Within PET-OMAD-S (machine-learned potential), TiMo2Ru3 in P4/mmm is found to have a formation energy of -0.13 eV per atom.
B4AsSb3 in R3m was studied in HSE, where its formation energy equals 0.25 eV per atom.
Within PET-MAD-S 1.6 (machine-learned potential), HfZn$_5$ intermetallic in #65 is found to have a formation energy of -0.16 eV per atom.
Within BEEF-vdW, Al$_4$NP$_2$Bi in #115 is found to have a formation energy of -0.33 eV per atom.
Mg$_3$Cd$_2$HgS$_6$ (magnesium cadmium mercury sulfide) in #156 was studied in r²SCAN+rVV10, where its formation energy equals -1.17 eV per atom.
AlCu$_2$BS$_4$ in #82 was studied in GGA-PBEsol, where its formation energy equals -0.63 eV per atom.
Mg$_2$PtO$_4$ (magnesium platinum oxide) in #74 was studied in LDA (remark: doubtful: it includes the strain energy of another functional's geometry), where its formation energy equals -2.13 eV per atom.
Within vdW-DF, VTaMgO$_2$F$_8$ in #8 is found to have a formation energy of -3.36 eV per atom.
Within r²SCAN, HfPtNiIn in F-43m is found to have a formation energy of -0.67 eV per atom.
Within GGA-PBEsol, Mg$_2$PbSnS$_4$ (magnesium lead tin sulfide) in #10 is found to have a formation energy of -0.94 eV per atom.
Within GGA-PBEsol, Ti2TaMo3 in Cmm2 is found to have a formation energy of -0.05 eV per atom.
BaPdH$_6$ (barium palladium hydride) in #166 was studied in PBEsol+SOC, where its formation energy equals -0.34 eV per atom.
HfSnS$_4$ (hafnium tin sulfide) in #82 was studied in PET-OMat-S (machine-learned potential), where its formation energy equals -0.78 eV per atom.
PtGe$_2$ (platinum germanide) in #58 was studied in r²SCAN, where its formation energy equals -0.32 eV per atom.
Within rVV10, Hf2WSe2Te4 in P3m1 is found to have a formation energy of -0.58 eV per atom.
Within HSE, TaZn$_2$Si (tantalum zinc silicide) in #123 is found to have a formation energy of -0.04 eV per atom.